Computed values

Compound, System, Functional, Remark, Band centre of the majority-spin Mo d states in the conduction band above the VBM [eV], Onset of the majority-spin Mo d-derived states in the conduction band above the VBM [eV], top of the majority-spin Mo d level in the conduction band above the valence band edge [eV], Majority-channel occupation of the conduction-band Mo d level [%], Molybdenum share of the majority-spin Mo d band in the conduction band [%]
Mo-doped α-Ga2O3 (R-3c) with 3.12% of the Ga sites substituted (1.3×10²¹ cm⁻³), "regularly spaced neutral dopants, constrained to the pristine r2SCAN cell, no SO coupling", r²SCAN, not checked against measurements, 6.89, 6.69, 6.99, 0.0, 35
cubic In2O3 (space group Ia-3) in which Mo replaces 3.12% of the In atoms (9.5×10²⁰ cm⁻³), "ordered array of neutral impurities, 6 nearest-neighbor O, pure host's r2SCAN lattice, local symmetry -3, spin-orbit coupling neglected", r²SCAN, "not checked against measurements; another form is close in energy, and other methods may prefer it; dopant states pin the Fermi level, so the carrier count is an estimate", 2.19, 2.06, 2.27, 95, 76